First-principles data

compound, case, functional, remark, Voronoi atomic spin population ρ [electrons]
4H-silicon carbide, "Ru at the Si position, 4H polytype, charge +1, spin 1/2, on the hexagonal site of Si, about C1 symmetry, nucleus: Si with 4 C at 1.88 to 1.91 Å, 3.1 Å from the atom with the most spin", DD-PBE0 on HSE06 geometries, sensitive to the k-mesh, 0.019
monoclinic hafnium oxide, "pair made of Sc at the Hf position and a vacancy on the O sublattice, charge 0, spin 1/2, on the O site with 3 Hf at a mean 2.08 Å, about C1 symmetry, nucleus: Sc with 6 O at 2.05 to 2.23 Å, part of the defect, 4.1 Å from the atom with the most spin", DD-PBE0 on HSE06 geometries, -, 0.155